[r2SCAN] B0.938Mo0.062P (space group F-43m), random alloy: volume = 12.2 Å³ per atom
[HSE06] Ca2BN2H (space group Pnma), (100) surface, ending in Ca over H, from the bulk band edges: electron affinity = -0.26 eV
[r2SCAN] CaCu₂F₈ (space group I422), (101) face, F-terminated, with F beneath, from the bulk band edges: ionization potential = 10.02 eV
[r2SCAN] Be2Ge2As3P (space group C2), (11-1) surface, ending in P over BeGe and, on the other side, ending in BeAs over GeAs: mean surface energy = 0.98 J/m², empty surface states below conduction bottom = 0.51 eV, mean tensile surface stress averaged over directions = 0.6 N/m